Simulation summary

1T-tantalum disulfide (P-3m1, #164), -2% uniaxial strain along [11-20]; rev-vdW-DF2; calculated band gap: 0.0 eV
Hf₂O₈Pb₂Zr (C2/m, #12), at 10 GPa; r2SCAN; calculated band gap: 3.6 eV
CuPdNi2Al2 (Amm2); PBEsol; calculated band gap: 0.0 eV
C5H10N2Te2 (C2/c), at 6 GPa; r2SCANh; calculated band gap: 1.7 eV
AlHf₂Zn (P4/mmm, #123); SOGGA; calculated band gap: 0.0 eV
BSeV (R-3m, #166), on the lattice of NbBSe; PBEsol+DMFT; calculated band gap: 0.0 eV
copper(II) fluoride (Cmce, #64), on the lattice of AuF2; optB88-vdW (remark: doubtful: the run may have ended in a false, metastable or unconverged electronic or spin state); calculated band gap: 0.0 eV
KCO₂H (Cmcm, #63); AM05; calculated band gap: 4.4 eV
InRh₄Sc₂Zn (R-3m, #166); LDA; calculated band gap: 0.0 eV
β-lithium phosphate (Pmn2₁, #31), -3% uniaxial strain along [100], other dimensions held; HSE06; calculated band gap: 8.0 eV; vs observed: unstrained Li3PO4 (γ, Pnma): band gap = 8.0 eV (single crystal)
MgO₃Sn₂ (Pmn2₁, #31), -1% biaxial strain in the (001) plane; HSE06; calculated band gap: 1.9 eV
ordered In₀.₄Al₀.₆P₀.₂As₀.₈ (Imm2, #44); GW (G₀W₀@HSE06); calculated band gap: 1.9 eV
In₁₂Mn (Im-3, #204); PBEsol+DMFT; calculated band gap: 0.0 eV
LaCoSn6 (P4/mmm), at 0.5 GPa; HSE06; calculated band gap: 0.0 eV
copper(I) cyanide (P6mm, #183), +1.2% biaxial strain in the (11-20) plane; SCAN+rVV10; calculated band gap: 1.0 eV
anti-CdI2-type dititanium oxide, -3% uniaxial strain along [1-100]; HSE06; calculated band gap: 0.0 eV
Cd₂S₃Se₃Zn₄ (P1, #1); HSE06; calculated band gap: 2.3 eV
Cs2K3AuO2Te (P-4m2); HSE06; calculated band gap: 2.4 eV
TiZnIn (P63/mmc); r2SCAN; calculated band gap: 0.0 eV
F₆FeK (R-3, #148), on the lattice of KOsF6; HSE06; calculated band gap: 3.3 eV
Pb₃Se₃TeZn (Pm, #6); HSE06; calculated band gap: 1.4 eV
ordered Sn₀.₅Si₃Ge₂.₅C (R3m, #160), at 3 GPa; PBEsol; calculated band gap: 0.0 eV
BaCa₂FGaO₄ (I4/mcm, #140), -1% biaxial strain in the (001) plane; HSE06; calculated band gap: 6.0 eV
BGaN₂ (P3m1, #156), +2% biaxial strain in the (0001) plane; HSE06; calculated band gap: 4.8 eV